r2SCAN+rVV10 shifted to the HSE06 gap predicts that Na2In2TeS3 (No. 5) has a refractive index at 589 nm for light polarized at 3° to a of 2.29, a real part of the refractive index for E ∥ b at 589 nm of 2.39 and a n (λ = 589 nm, E nearly ⊥ ab) of 2.41.

r2SCAN shifted to the HSE06 gap gives PuSbO5 (No. 15) a RI (λ = 589 nm, close to the ac-plane normal) of 1.99, a principal refractive index at 589 nm (axis inclined 3° to c) of 2.03 and a refractive index at 589 nm normal to the bc plane of 2.38.

r2SCAN shifted to the HSE06 gap predicts that K2TlYO4 (No. 10) has a n (λ = 589 nm, E nearly ⊥ ab) of 1.96, a real part of the refractive index for E ∥ b at 589 nm of 2.10 and a refractive index at 589 nm for light polarized at 3° to a of 2.10.

r2SCAN shifted to the HSE06 gap gives La3CF5 (C2/c) a refractive index at 589 nm for light polarized at 22° to a of 2.14, a real part of the refractive index for E ∥ b at 589 nm of 2.18 and a principal refractive index at 589 nm (axis inclined 48° to c) of 2.22.

r2SCAN+rVV10 shifted to the HSE06 gap gives PbN2Br2 (No. 12) a n (λ = 589 nm, E nearly ⊥ ab) of 1.94, a real part of the refractive index for E ∥ b at 589 nm of 2.02 and a refractive index at 589 nm for light polarized at 9° to a of 2.06.

r2SCAN+U shifted to the HSE06 gap predicts that Sc2AlMoO6 (R3) has a real part of the refractive index at 589 nm with the electric field perpendicular to c of 2.22 and a refractive index along the c axis at 589 nm of 2.16.

r2SCAN shifted to the HSE06 gap predicts that Rb3Ho(AsO4)2 (No. 164) has a real part of the refractive index at 589 nm with the electric field perpendicular to c of 1.68 and a refractive index along the c axis at 589 nm of 1.69.

r2SCAN+rVV10 shifted to the HSE06 gap predicts that C11H17CoNO7S2 (No. 15) has a principal refractive index at 589 nm (axis inclined 42° to c) of 1.55, a refractive index at 589 nm for light polarized at 28° to a of 1.76 and a real part of the refractive index for E ∥ b at 589 nm of 1.78.

r2SCAN shifted to the HSE06 gap gives BaOsO5 (No. 44) a na(589 nm) of 2.34, a real part of the refractive index for E ∥ b at 589 nm of 2.29 and a refractive index along the c axis at 589 nm of 1.97.

r2SCAN+rVV10 shifted to the HSE06 gap gives Li2Tl3Br5 (No. 71) a na(589 nm) of 2.26, a real part of the refractive index for E ∥ b at 589 nm of 2.29 and a refractive index along the c axis at 589 nm of 2.22.

r2SCAN+rVV10 shifted to the HSE06 gap predicts that C12H32Br2NiO4S6 (No. 2) has a principal refractive index at 589 nm (axis inclined 53° to c) of 1.78, a refractive index at 589 nm for light polarized at 19° to a of 1.79 and a refractive index for 589 nm light polarised at an angle of 35° to the b-axis of 1.79.

r2SCAN shifted to the HSE06 gap + SOC gives Pb7Br2F12 (No. 174) a real part of the refractive index at 589 nm with the electric field perpendicular to c of 2.06 and a refractive index along the c axis at 589 nm of 2.10.

r2SCAN shifted to the HSE06 gap gives RbCuSb2Se4·H2O (No. 62) a na(589 nm) of 3.23, a real part of the refractive index for E ∥ b at 589 nm of 4.44 and a refractive index along the c axis at 589 nm of 3.81.

r2SCAN+rVV10 shifted to the HSE06 gap predicts that EuGa2Br8 (No. 12) has a real part of the refractive index for E ∥ b at 589 nm of 1.76, a refractive index at 589 nm for light polarized at 5° to a of 1.83 and a n (λ = 589 nm, E nearly ⊥ ab) of 1.84.

r2SCAN+U shifted to the HSE06 gap gives Na2MgMnO4 (P2/m) a principal refractive index at 589 nm (axis inclined 39° to c) of 1.94, a real part of the refractive index for E ∥ b at 589 nm of 2.14 and a refractive index at 589 nm for light polarized at 21° to a of 2.18.

r2SCAN+U shifted to the HSE06 gap predicts that Fe4O5 (No. 63) has a na(589 nm) of 2.73, a real part of the refractive index for E ∥ b at 589 nm of 2.10 and a refractive index along the c axis at 589 nm of 2.13.

r2SCAN+U shifted to the HSE06 gap predicts that LiCeSnBr6 (P-31c) has a real part of the refractive index at 589 nm with the electric field perpendicular to c of 2.00 and a refractive index along the c axis at 589 nm of 1.99.

r2SCAN+rVV10 shifted to the HSE06 gap gives NaAg2InCl6 (No. 146) a real part of the refractive index at 589 nm with the electric field perpendicular to c of 1.89 and a refractive index along the c axis at 589 nm of 1.86.

r2SCAN+rVV10 shifted to the HSE06 gap gives Mn3PS8 (No. 166) a real part of the refractive index at 589 nm with the electric field perpendicular to c of 3.19 and a refractive index along the c axis at 589 nm of 3.58.

r2SCAN+rVV10 shifted to the HSE06 gap predicts that Ba2LaPaS6 (No. 14) has a refractive index at 589 nm for light polarized at 45° to a of 2.46, a principal refractive index at 589 nm (axis inclined 10° to c) of 2.47 and a real part of the refractive index for E ∥ b at 589 nm of 2.49.

r2SCAN shifted to the HSE06 gap predicts that AgSiBO4 (No. 82) has a real part of the refractive index at 589 nm with the electric field perpendicular to c of 1.71 and a refractive index along the c axis at 589 nm of 1.70.

r2SCAN+rVV10 shifted to the HSE06 gap gives BaHoAuTe3 (No. 63) a na(589 nm) of 3.42, a real part of the refractive index for E ∥ b at 589 nm of 3.42 and a refractive index along the c axis at 589 nm of 3.54.

r2SCAN shifted to the HSE06 gap gives TlCeF5 (No. 71) a na(589 nm) of 1.52, a real part of the refractive index for E ∥ b at 589 nm of 1.61 and a refractive index along the c axis at 589 nm of 1.68.

r2SCAN+U shifted to the HSE06 gap predicts that CoGeAsO6 (No. 15) has a real part of the refractive index for E ∥ b at 589 nm of 2.46, a refractive index at 589 nm for light polarized at 18° to a of 2.50 and a principal refractive index at 589 nm (axis inclined 18° to c) of 2.72.